{"formula": "Cs2CdClI3", "sg": "Immm", "xc": "PET-OMat-S (machine-learned potential)", "remark": "without LO-TO splitting", "highest phonon wavenumber at q = 0 (without LO–TO splitting) [cm-1]": 139}
{"formula": "MgCdPb2O4 (magnesium cadmium lead oxide)", "sg": "No. 25", "xc": "rev-vdW-DF2", "remark": "without LO-TO splitting", "highest phonon wavenumber at q = 0 (without LO–TO splitting) [cm-1]": 520}
{"formula": "Ga5P2As2Sb", "sg": "No. 5", "xc": "GGA-PBEsol", "remark": "without LO-TO splitting", "highest phonon wavenumber at q = 0 (without LO–TO splitting) [cm-1]": 355}
{"formula": "PbFI", "case": "sheet, -1% uniaxial strain in its plane, at right angles to a shortest lattice vector", "xc": "SevenNet-0 (machine-learned potential)", "remark": "without LO-TO splitting", "highest phonon wavenumber at q = 0 (without LO–TO splitting) [cm-1]": 239}